DFT results

With rev-vdW-DF2, we obtain for the band of the symmetric Mo-Cl stretch of Cl bonded to three Mo (mixed with the symmetric W-Cl stretch of Cl bonded to Mo and W; one mode per cell) at the reacting site after the step WCl5 → WCl4* + Cl* on bare Mo(110) (1.1 nm² cell) (remark: not checked against measurements; the product may have lower forms) an infrared intensity per cell for polarization perpendicular to the surface of 2.0 km/mol. Calculations on the band of the antisymmetric deformation of BH3 bonded to Si (the higher in wavenumber of 2 such; one mode per cell) at the reacting site after the step B2H6(g) → BH3* + BH3(g) (at two neighbouring top atoms (bare Si and bare Si)) on otherwise H-passivated (111) surface of Si (cell area 1.2 nm²) with rev-vdW-DF2 (remark: not checked against measurements; the product may have lower forms) yield an infrared intensity per cell for polarization perpendicular to the surface of 0.1 km/mol.